Simulation summary

Calculations on Ni at the Li position in lithium niobite (LiNbO2) (1 in 8) with DFT-PBEsol yield a net μ_spin per cell of 0.999 μB and a highest spin magnetic moment among all atomic sites of 0.950 μB.

With DFT (r2SCAN), we obtain for Hg2NaKBr6 (R-3, rhombohedral) a volume per atom of 35.4 Å³ per atom.

Calculations on Ge at the O position (next to 1 Zr) in K2NiF4-type ZrBa2O4 (1 in 20) with DFT (LDA) yield a calculated largest gap near EF of 1.582 eV and a calculated occupied-unoccupied gap of 0.000 eV.

Calculations on As at the Se position (site 2 of 3) in Cd3Se2Te (Fdd2, orthorhombic) (1 in 8) with DFT (r2SCAN) yield an energy of substitution of 2.08 eV.

Calculations on Ca4In2O (I41/amd) with DFT-PBEsol yield a density of states N(E) averaged over approximately EF ± 0.4 eV of 0.334 states/eV per atom, a Voigt–Reuss–Hill shear modulus of 36.54 GPa, an isotropic Young's modulus in the Voigt–Reuss–Hill (VRH) scheme of 87.40 GPa, an elastic stiffness c11 of 89.56 GPa, an elastic stiffness c12 of 24.13 GPa and an elastic stiffness c13 of 31.49 GPa.

With PET-OMat-S (machine-learned potential), we obtain for InY5Se4 (I4/m, tetragonal) a Voigt–Reuss–Hill shear modulus of 32.99 GPa, an isotropic Young's modulus in the Voigt–Reuss–Hill (VRH) scheme of 84.56 GPa, an elastic stiffness c11 of 136.7 GPa, an elastic stiffness c12 of 35.36 GPa, an elastic stiffness c13 of 19.66 GPa and an elastic stiffness c33 of 158.2 GPa.

Calculations on the (0 0 1) surface plane of MgSrGe3 (Cmcm, orthorhombic) (6.1 Å film) with DFT (r2SCAN) yield an E_vac − EF of 4.00 eV.

With DFT (LDA), we obtain for the (0 1 0) surface plane of AlGa3As2Sb2 (Cm, monoclinic) (10.5 Å film) a calculated energy band gap of 0.48 eV.

With hybrid DFT (HSE06), we obtain for the (010) surface of Sr8MgIn2 (Immm) (9.6 Å film) a density of states N(E) averaged over approximately EF ± 0.2 eV of 0.605 states/eV per atom.

With DFT (r2SCAN), we obtain for the (0001) surface of Sn (P63/mmc) (15.1 Å film, hydrogen-capped) a slab thickness between the outermost non-H nuclei of 12.21 Å and a shortest distance between non-H atoms of 2.823 Å.

With DFT (r2SCAN), we obtain for Pb at the Al position in AlZn2LiO4 (I-42m, tetragonal) (1 in 5) a unit-cell edge length a of 4.500 Å, a unit-cell edge length c of 8.898 Å, a ⟨dNN⟩ (dopant site, 4-fold coordination) of 2.189 Å and a relative change in mean atomic volume of 3.355 %.

Calculations on the (0 1 0) surface plane of HgCdBeTe3 (Cm, monoclinic) (4.3 Å film) with hybrid DFT (HSE06) yield an ionisation energy of 5.75 eV.